DFT results

Crystal & Symmetry & System & Method & Remark & Result \\
\hline
Ta-site Mg in amorphous Ru$_{37}$Ta$_{37}$N$_{26}$ & - & mean over sites & DFT (r2SCAN) & not checked against measurements; a learned potential made the glass; only 2 sites gave a value; sites were chosen for an easy hop of the host's atom & binding energy to a neighbouring Ta vacancy (positive if they attract) -0.16 eV; barrier to hop into a neighbouring Ta vacancy 0.49 eV; activation energy of the vacancy hop relative to Ta's own (barrier difference less binding) -0.86 eV \\
3R-Ta$_{2}$CS$_{2}$ & R$\bar{3}$m, #166 & r2SCAN structure & HSE06 + Boltzmann transport with a constant mean free path & the same calculation in r2SCAN missed its lab check; without dispersion, so weakly bound layers or chains may lie too far apart; so anisotropic that a polycrystal's value can lie far from the mean; numerically unsure, as it hardly conducts in one direction & ordinary weak-field Hall coefficient at 295 K (negative if electron-like) (field along a) 6.90 ×10⁻¹⁰ m³/C; ordinary weak-field Hall coefficient at 295 K (negative if electron-like) (field along c) -2.27 ×10⁻¹⁰ m³/C; ordinary weak-field Hall coefficient at 295 K (negative if electron-like) (averaged over directions) 3.84 ×10⁻¹⁰ m³/C \\
Si(100)-(2×1) with two Cl atoms per dimer, one at each end & - & O atom (in C2HF3O2; bonded to H and C) of reacted CF3COOH (inserted into a surface Si-Si bond), coverage 0.85 per nm² & r²SCAN on r²SCAN+rVV10 geometries & other products may be lower & Bader charge of O (ground state) -1.22 e; Bader charge of O (with the core hole, counting its charge) -0.76 e; adsorbate's gain of Bader electrons with the core hole (which overstates the charge transfer) 0.26 \\
isolated neutral Mg–Tc diatomic system & - & lowest electronic state found, relative to the separate atoms & scalar-relativistic ωB97M-V & not checked against measurements & interaction energy (1.1 Å apart) 61.99 eV; interaction energy (1.2 Å apart) 40.28 eV; interaction energy (1.3 Å apart) 26.55 eV; interaction energy (1.4 Å apart) 17.97 eV; interaction energy (1.5 Å apart) 11.90 eV; interaction energy (1.6 Å apart) 7.889 eV \\